Simulation summary

compound; symmetry; case; theory; change of the net moment by a vacancy [μB]
monoclinic NaCa12Sn4SbTe18; No. 8; V_Ca^{×} center; r2SCAN; 0.00
cubic La3Bi2Ga3O12; No. 230; V_Ga^{×} center; r2SCAN; 0.41
tetragonal barium lutetium tantalate; No. 87; V_O^{×} center; r2SCAN; 0.00
Th2MgZnAs2N2; P-4m2; neutral N vacancy; r2SCAN; 0.00